{"formula": "α-Al2O3", "sg": "R-3c", "case": "N on O's site next to interstitial H, charge +1, spin 1/2, about C1 symmetry, nucleus: O with 4 Al at 1.87 to 1.99 Å, 2.55 Å from the atom with the most spin", "xc": "PBEsol on HSE06 geometries", "a_iso(¹⁷O) [MHz]": -12.3, "anisotropic ¹⁷O hyperfine coupling constant b (A∥ = a + 2b) [MHz]": -15.0, "nuclear quadrupole coupling constant of ¹⁷O [MHz]": 2.52, "N↑ − N↓ in the atom's Voronoi cell [electrons]": 0.091}